With DFT-r2SCAN, we obtain for Co$_{3}$GeSi$_{5}$ in Imm2, orthorhombic a density of 5.61 g/cm³, an energy above competing phases of 57 meV/atom, a cohesive energy of 4.90 eV/atom and a states at Fermi level of 0.32 per eV per atom.
With r2SCAN+rVV10, we obtain for SnCaSr$_{2}$BaSeS$_{4}$ in P1, triclinic a density of 4.07 g/cm³, an energy above competing phases of 67 meV/atom and a cohesive energy of 4.71 eV/atom.
With DFT-r2SCAN, we obtain for ScSbSe$_{3}$ in R3m, rhombohedral a density of 5.08 g/cm³, an energy above competing phases of 45 meV/atom and a cohesive energy of 3.91 eV/atom.
Calculations on Al$_{4}$OsMo$_{2}$B$_{2}$ in Cmmm, orthorhombic with DFT-r2SCAN yield a density of 7.67 g/cm³, an energy above competing phases of 4 meV/atom, a cohesive energy of 5.65 eV/atom and a states at Fermi level of 0.15 per eV per atom.